Computed values

| formula | space group | system | theory | result |
|---|---|---|---|---|
| trigonal ZrNi₂As₂ | P3̄m1, trigonal | - | vdW-DF-cx | DOS near E_F (about ±0.2 eV) 0.655 states/eV per atom |
| rhombohedral ordered In₁.₅Al₀.₅Se₃ | R3, rhombohedral | +1.5% equibiaxial strain in (0001), other strain components zero | r2SCAN-L | DOS near E_F (about ±0.2 eV) 0.140 states/eV per atom |
| Sn3Se2Te4 | P-3m1 | - | rVV10 | DOS near E_F (about ±0.2 eV) 0.623 states/eV per atom |
| hexagonal NbRu₂ | P6₃/mmc, hexagonal | - | DFT (r2SCAN) | DOS near E_F (about ±0.2 eV) 0.997 states/eV per atom; directionally averaged bare plasma frequency 5.985 eV; intraband plasma energy for polarisation parallel to the basal plane 6.445 eV; ħω_p,c 4.939 eV; ρ × λ (directional average) 6.652 10⁻¹⁶ Ω m²; ab-plane ρ × λ 5.747 10⁻¹⁶ Ω m² |